DFT results

Within DFT (PBEsol), the (001) surface plane of NbTa₂C₃ in Immm, orthorhombic (d_slab = 19.0 Å) is found to have a work function of 4.4 eV. The (001) surface plane of FeSr₂O₄ in I4/mmm, tetragonal (d_slab = 12.4 Å) was studied in DFT (PBE), where its work function equals 2.5 eV. The (112̄0) surface plane of BiPt₂Lu₂Sb in R3m, rhombohedral (d_slab = 4.6 Å) was studied in DFT (PBEsol), where its work function equals 3.6 eV. The (100) surface plane of CoRuSi₂ in P2₁, monoclinic (d_slab = 13.8 Å) was studied in DFT (LDA), where its work function equals 4.6 eV. The (100) surface of CoNiSi4 in C2/m (6.2 Å film) was studied in DFT (r2SCAN), where its work function equals 5.2 eV. In the lab, MoSi2 (I4/mmm) shows a work function of 4.73 eV. The (001) surface plane of α-MoSi₂ (d_slab = 15.7 Å) was studied in DFT (PBE), where its work function equals 4.5 eV. Within DFT (PBEsol), the (100) surface plane of VZrP in Pnma, orthorhombic (d_slab = 13.1 Å) is found to have a work function of 4.6 eV. Within HSEsol, the (001) surface plane of MoW₂Si₄Ge₂ in C2, monoclinic (d_slab = 20.1 Å) is found to have a work function of 4.4 eV.